Calculated properties

Calculations on Sr2NiF6 (P42/mnm) with r²SCAN+U yield a basal-plane hole effective mass of 29 m_0. Calculations on Sr2MgPt2Sn3 (Cm) with r²SCAN yield a real part of the dielectric function at 633 nm of 0.47 and an imaginary part of the relative permittivity at 633 nm of 16.